{"compound": "1T-VS2", "system": "(0001) face, terminated by S over V", "method": "r2SCAN+rVV10", "shift of the outer S atoms toward the vacuum, relative to the slab midplane [Å]": 0.01}
{"compound": "Ag2MgSiTe4", "space_group": "I-42m", "system": "(101) face, terminated by half a plane of Mg over Te", "method": "r2SCAN+rVV10", "shift of the outer Mg atoms toward the vacuum, relative to the slab midplane [Å]": -2.44}
{"compound": "Al2S3", "space_group": "I41/amd", "system": "(110) surface, ending in half a plane of Al3S6 over Al", "method": "r2SCAN", "shift of the outer Al atoms toward the vacuum, relative to the slab midplane [Å]": -0.33}
{"compound": "La5YP6", "space_group": "C2/m", "system": "(010) face, terminated by La2P2 over LaYP2", "method": "r2SCAN+rVV10", "shift of the outer P atoms toward the vacuum, relative to the slab midplane [Å]": -0.10, "shift of the outer La atoms toward the vacuum, relative to the slab midplane [Å]": -0.14}
{"compound": "CaMg(AsO4)F", "space_group": "C2/c", "system": "(100) surface, ending in O over O and CaMgAsF", "method": "r2SCAN", "shift of the outer O atoms toward the vacuum, relative to the slab midplane [Å]": -0.07}
{"compound": "CsBC3BrF9", "space_group": "P213", "system": "(110) face, terminated by F (out of CF) over half a plane of F, half a plane of F, half a plane of F, F, C (out of CF) and C", "method": "r2SCAN", "shift of the outer F atoms toward the vacuum, relative to the slab midplane [Å]": 0.01}
{"compound": "CaBiRuO6", "space_group": "P-31c", "system": "(0001) face, terminated by half a plane of Ca over 3 O", "method": "r2SCAN", "shift of the outer Ca atoms toward the vacuum, relative to the slab midplane [Å]": -1.32}
{"compound": "SiS2-type BeBr2", "system": "(120) face, terminated by Br over Be2Br2", "method": "r2SCAN+rVV10", "shift of the outer Br atoms toward the vacuum, relative to the slab midplane [Å]": -0.01}
{"compound": "La2HfO5", "space_group": "Pnma", "system": "(101) surface, ending in half a plane of O over Hf", "method": "r2SCAN", "shift of the outer O atoms toward the vacuum, relative to the slab midplane [Å]": -0.44}
{"compound": "KNaNdNbO5", "space_group": "P4/nmm", "system": "(101) surface, ending in half a plane of Na over half a plane of Na and 2 O", "method": "r2SCAN", "shift of the outer Na atoms toward the vacuum, relative to the slab midplane [Å]": -0.23}
{"compound": "Ni3Mo2O8(TeO3)", "space_group": "C2/m", "system": "(110) face, terminated by O over Ni, O (out of MoO2), MoO (out of MoO2), O and O", "method": "r2SCAN+U", "shift of the outer O atoms toward the vacuum, relative to the slab midplane [Å]": 0.07}
{"compound": "CeTeCl", "space_group": "Pnma", "system": "(101) face, terminated by Cl over Ce", "method": "r2SCAN+rVV10", "shift of the outer Cl atoms toward the vacuum, relative to the slab midplane [Å]": 0.14}
{"compound": "HfZrO4", "space_group": "P21", "system": "(10-1) face, terminated by 2 O over O", "method": "r2SCAN", "shift of the outer O atoms toward the vacuum, relative to the slab midplane [Å]": -0.04}
{"compound": "HfTiO4", "space_group": "Cmmm", "system": "(100) face, terminated by O over HfTiO2", "method": "r2SCAN", "shift of the outer O atoms toward the vacuum, relative to the slab midplane [Å]": 0.05}
{"compound": "Ba3P4", "space_group": "Fdd2", "system": "(100) face, terminated by P over P and Ba", "method": "r2SCAN+rVV10", "shift of the outer P atoms toward the vacuum, relative to the slab midplane [Å]": -2.27}
{"compound": "Ca4PNSe", "space_group": "Cmcm", "system": "(010) face, terminated by Ca over Ca and PSe", "method": "r2SCAN", "shift of the outer Ca atoms toward the vacuum, relative to the slab midplane [Å]": -0.15}